First-principles data

According to transition-state theory on r2SCAN+rVV10, bis(ethylcyclopentadienyl)ruthenium adsorbed on a full inhibitor layer of phenol (bound by phenol → C6H5O* + ½ H2; 2.5 per nm²), less one molecule per cell, on bare ruthenium(0001) (1.57 nm² surface unit cell) (remark: not checked against measurements; with estimated vibrations) has an Arrhenius activation energy of molecular desorption at 250 °C of 0.99 eV, a log10(ν$_{des}$ / s⁻¹) for desorption of the intact molecule at 250 °C of 18.2, a log10 of the first-order rate constant for molecular desorption in s⁻¹ at 150 °C of 6.4, a log10 of the first-order rate constant for molecular desorption in s⁻¹ at 250 °C of 8.7 and a log10 of the first-order rate constant for molecular desorption in s⁻¹ at 350 °C of 10.2. At the transition-state theory on r2SCAN+rVV10 level, tris(cyclopentadienyl)lanthanum adsorbed on a full inhibitor layer of butanethiol (bound by BuSH + OH* → C4H9S* + H2O; 3.3 per nm²), less one molecule per cell, on non-crystalline HfO$_{2}$ with 6.7 surface OH groups per square nanometer (1.19 nm² surface unit cell) (remark: not checked against measurements; one patch of a glass that a learned potential made; with estimated vibrations) shows an Arrhenius activation energy of molecular desorption at 250 °C of 1.46 eV, a log10(ν$_{des}$ / s⁻¹) for desorption of the intact molecule at 250 °C of 19.2, a log10 of the first-order rate constant for molecular desorption in s⁻¹ at 150 °C of 1.8, a log10 of the first-order rate constant for molecular desorption in s⁻¹ at 250 °C of 5.2 and a log10 of the first-order rate constant for molecular desorption in s⁻¹ at 350 °C of 7.4. At the transition-state theory on rev-vdW-DF2//r2SCAN+rVV10 level, triisobutylaluminium adsorbed on a full inhibitor layer of (dimethylamino)trimethylsilane (bound by SiMe3(NMe2) → SiC5H14N* + ½ H2; 2.0 per nm²), less one molecule per cell, on bare molybdenum(110) (1.54 nm² surface unit cell) (remark: not checked against measurements; with estimated vibrations) shows an Arrhenius activation energy of molecular desorption at 250 °C of 1.99 eV, a log10 of the first-order rate constant for molecular desorption in s⁻¹ at 150 °C of -3.1, a log10 of the first-order rate constant for molecular desorption in s⁻¹ at 250 °C of 1.4 and a log10 of the first-order rate constant for molecular desorption in s⁻¹ at 350 °C of 4.5. According to transition-state theory on HSE06-D3(BJ)//r2SCAN+rVV10, dicarbonyl(cyclopentadienyl)(ethyl)ruthenium adsorbed on a full inhibitor layer of bis(dimethylamino)dimethylsilane (bound by SiMe2(NMe2)2 + H* → SiC4H12N* + C2H7N; 2.1 per nm²) on non-crystalline SiO$_{2}$ with 4.1 surface OH groups per square nanometer (1.45 nm² surface unit cell) (remark: not checked against measurements; one patch of a glass that a learned potential made; the slab has a lower form; with estimated vibrations) has an Arrhenius activation energy of molecular desorption at 250 °C of 0.69 eV, a log10 of the first-order rate constant for molecular desorption in s⁻¹ at 150 °C of 9.7, a log10 of the first-order rate constant for molecular desorption in s⁻¹ at 250 °C of 11.3 and a log10 of the first-order rate constant for molecular desorption in s⁻¹ at 350 °C of 12.4.